We ran DFT (PBEsol) on monoclinic ZrTa5C6 [P2/m] and found that its volume is 11.2 Å^3/atom.
We ran AM05 on tetragonal GaBN2 [P-4m2] (remark: without LO-TO splitting) and found that its highest optical phonon frequency at Γ is 947 1/cm.
When rhombohedral NiAl6 [R-3m] (-2.4% biaxial strain parallel to (0001)) is calculated with SevenNet-l3i5 (machine-learned potential), the E_strained − E_unstrained is 7.769 meV per atom and the direction-averaged in-plane stress σip (positive for tension) is -3.827 GPa.
When monoclinic NiPS3 [C2/m] (uniaxial strain ε = +2% along [100]) is calculated with PBE+D3(BJ) (remark: not the ground state), the volume is 17.9 Å^3/atom.
When Co5Cu [P-3m1] (-1.6% biaxial strain in the (0001) plane) is calculated with DFT (PBE), the net spin moment is 1.35 Bohr magnetons per atom.
When AlBN2 [P3m1] (-3.6% biaxial strain in the (0001) plane) is calculated with GW (G0W0 from PBE), the calculated lowest direct bandgap is 6.408 eV.
When orthorhombic PdAuSn8 [C222] (-1.5% biaxial strain parallel to (001)) is calculated with PET-MAD-S 1.6 (machine-learned potential), the E_strained − E_unstrained is 3.169 meV per atom and the direction-averaged in-plane stress σip (positive for tension) is -1.392 GPa.
We ran DFT-LDA on monoclinic Cd5ZnS5Se [P2] (uniaxial strain ε = -1.5% along [001]) and found that its average electron effective mass is 0.09 m₀.